{"compound": "orthorhombic W2NbTaS8", "space_group": "Pmm2, orthorhombic", "system": "+4.5% biaxial strain in the (010) plane", "method": "GFN1-xTB (tight binding)", "volume [Å³/atom]": 17.9}
{"compound": "orthorhombic Al2InPAs2", "space_group": "Imm2, orthorhombic", "method": "DFT (LDA)", "volume [Å³/atom]": 23.0}